Computed values

Hf2TaAl [P4/mmm]
functional: DFT-PBEsol
density of states within about 0.2 eV of the Fermi energy: 1.113 states/eV per atom
average Fermi velocity: 2.816 10⁵ m/s
arithmetic mean of the Voigt and Reuss shear moduli: 55.41 GPa
Hill-averaged Young's modulus: 146.2 GPa
C11: 176.2 GPa
C12: 109.4 GPa

MgCd5Se4Te2 [P31m]
functional: PET-OMat-S+D3(BJ) (machine-learned potential)
C44: 10.81 GPa
Poisson's ratio (Voigt–Reuss–Hill average): 0.371
v_L (polycrystal): 3.444 km s⁻¹
shear sound speed (polycrystalline): 1.557 km s⁻¹
Debye temperature from elastic wave velocities: 168.1 K